{"compound": "SiH2Cl2 adsorbed on AlN(0001), with three F for every four top Al atoms", "system": "coverage 1.00 per nm², intact", "method": "ωB97M-V//r²SCAN+rVV10", "remark": "not checked against measurements; the slab has an unscreened polarization field; at best metastable, as a reacted form is lower in r2SCAN+rVV10; a bond of the surface opens", "adsorption energy (negative if bound) [eV]": -1.44}
{"compound": "SiH3(NMe2) adsorbed on amorphous Ta2O5 with 4.7 OH per nm²", "system": "coverage 0.79 per nm², intact", "method": "ωB97M-V//r²SCAN+rVV10", "remark": "not checked against measurements; one small patch, and a learned potential made the glass; the surface is metastable, as it has a lower form", "adsorption energy (negative if bound) [eV]": -1.42}
{"compound": "CH₃ on Ru(0001) + 1.9 chd/nm² precoverage", "system": "1.59 nm² cell, chd: 1,3-cyclohexadiene", "method": "RPBE//rev-vdW-DF2", "remark": "the same calculation in rev-vdW-DF2 missed its lab check on clean surfaces", "adsorption energy (negative if bound) [eV]": -1.56}
{"compound": "SiH₂I₂ on the Si-terminated IrSi(011) surface (axes b < a < c) with a precoverage of 19.1 Ir per nm²", "system": "1.57 nm² cell", "method": "RPBE//rev-vdW-DF2", "remark": "the same calculation in rev-vdW-DF2 missed its lab check on clean surfaces; it may split as it lands", "adsorption energy (negative if bound) [eV]": -0.45}
{"compound": "(CH₃)₂NNH₂/Rh(111) with 1.9 EtCp nm⁻² preadsorbed", "system": "1.57 nm² cell", "method": "RPBE//rev-vdW-DF2", "remark": "the same calculation in rev-vdW-DF2 missed its lab check on clean surfaces", "adsorption energy (negative if bound) [eV]": 0.01}
{"compound": "SiCl2 adsorbed on Si-terminated Mo3Si(110) precovered with 8.9 C per nm²", "system": "1.35 nm² cell", "method": "optB88-vdW//rev-vdW-DF2", "remark": "the same calculation in rev-vdW-DF2 missed its lab check on clean surfaces; the surface itself rearranges; an adsorbed state may be short-lived; may include a further rebuilding of the surface", "adsorption energy (negative if bound) [eV]": -1.97, "change in adsorption energy from the clean surface (positive if weaker) [eV]": 0.36}
{"compound": "Al(N(CH3)2)2(iPr-amd) adsorbed on Al-terminated NiAl(100)", "system": "iPr-amd: N,N'-diisopropylacetamidinate", "method": "RPBE//rev-vdW-DF2", "remark": "the same calculation in rev-vdW-DF2 missed its lab check", "adsorption energy (negative if bound) [eV]": 0.05, "formation energy (against Al(s), CH4(g), NH3(g) and H2(g)) [eV]": 11.77}
{"compound": "Ta(CH₃)₃Cl₂ on Si-terminated TaSi₂(101̄2) with 11.8 preadsorbed Si atoms per nm²", "system": "1.53 nm² cell", "method": "r²SCAN+rVV10//rev-vdW-DF2", "remark": "the same calculation in rev-vdW-DF2 missed its lab check on clean surfaces", "adsorption energy (negative if bound) [eV]": -0.73, "change in adsorption energy from the clean surface (positive if weaker) [eV]": 0.53}
{"compound": "Mo(N(CH₃)₂)4 adsorbed on Mo(321) pre-covered by 16.2 B atoms nm⁻²", "system": "1.67 nm² cell", "method": "rev-vdW-DF2", "remark": "this method missed its lab check on clean surfaces; includes a transfer of charge that depends on the cell, and is probably overstated", "adsorption energy (negative if bound) [eV]": -1.57}
{"compound": "AsH₃ at the mono-Cl-terminated Si(111) surface, one Cl per topmost Si", "system": "coverage 0.87 per nm², intact", "method": "RPBE-D3//r²SCAN+rVV10", "remark": "not checked against measurements", "adsorption energy (negative if bound) [eV]": -0.16}
{"compound": "H₂ on N(CH₃)₂-covered, Al-terminated RuAl(100) (N(CH₃)₂ coverage 3.7 nm⁻²)", "system": "1.07 nm² cell", "method": "rev-vdW-DF2", "remark": "this method missed its lab check on clean surfaces; the layer rearranges into a lower form than its reference", "adsorption energy (negative if bound) [eV]": -0.06, "change in adsorption energy from the clean surface (positive if weaker) [eV]": -0.01}
{"compound": "cyclo[CH₂CH₂CH₂CH₂CH₂] on Mo/Si-terminated (110)-oriented tetragonal MoSi₂", "method": "RPBE//rev-vdW-DF2", "remark": "the same calculation in rev-vdW-DF2 missed its lab check", "adsorption energy (negative if bound) [eV]": 0.19, "formation energy (against CH4(g) and H2(g)) [eV]": 4.30}
{"compound": "AlH2(Me-amd) adsorbed on Al/Cu-terminated θ-CuAl2(101)", "system": "Me-amd: N,N'-dimethylacetamidinate", "method": "rev-vdW-DF2", "remark": "this method missed its lab check", "adsorption energy (negative if bound) [eV]": -1.60, "formation energy (against Al(s), CH4(g), NH3(g) and H2(g)) [eV]": 2.51}
{"compound": "adsorbed RuO₄ on fluorinated bixbyite-phase Y₂O₃(111) with a bridging F density of 3.1 nm⁻²", "system": "coverage 0.52 per nm², intact", "method": "rev-vdW-DF2//r²SCAN+rVV10", "remark": "not checked against measurements", "adsorption energy (negative if bound) [eV]": -1.05}
{"compound": "CoCp(CO)2 adsorbed on bare In0.5Ga0.5As(110)", "system": "coverage 0.69 per nm², intact", "method": "ωB97M-V//r²SCAN+rVV10", "remark": "the same calculation in r2SCAN+rVV10 missed its lab check; the alloy is an ordered stand-in", "adsorption energy (negative if bound) [eV]": -1.00}
{"compound": "atomic N adsorbed on bare tetragonal SrTiO3(001), SrO-ended", "system": "coverage 0.83 per nm²", "method": "ωB97M-V//r²SCAN+rVV10", "remark": "not checked against measurements; the real surface's reconstruction is left out; a bond of the surface opens", "adsorption energy (negative if bound) [eV]": -2.12, "adsorption energy (against half a free N2 molecule) [eV]": 2.89}